Simulation summary

HfNbGe in No. 62 was studied in r2SCAN, where its Hf 5d partial density of states at the Fermi level per eV per Hf atom equals 0.52, its Nb 4d partial density of states at the Fermi level per eV per Nb atom equals 0.65, its Ge 4s partial density of states at the Fermi level per eV per Ge atom equals 0.009 and its Ge 4p partial density of states at the Fermi level per eV per Ge atom equals 0.12. Within r2SCAN, SrIrIn₃ in No. 74 is found to have a Sr 4d partial density of states at the Fermi level per eV per Sr atom of 0.25, an Ir 5d partial density of states at the Fermi level per eV per Ir atom of 0.46, an In 5s partial density of states at the Fermi level per eV per In atom of 0.019 and an In 5p partial density of states at the Fermi level per eV per In atom of 0.24.